First-principles data

interstitial H near the interface of Al2O3 on As-terminated In0.5Ga0.5As(001), 1.3 Å into the In0.5Ga0.5As from interface 2, the lower As-terminated (001) face of In0.5Ga0.5As against Al2O3, bonded to 1 As at charge +1, bonded to 1 As at charge -1 | r2SCAN meta-GGA (remark: one site in one model; one charge is only metastable; a charge may be bound only by the small cell; the same calculation in HSE06 missed its lab check) | transition level above valence band of In0.5Ga0.5As (+1/0): 0.58 eV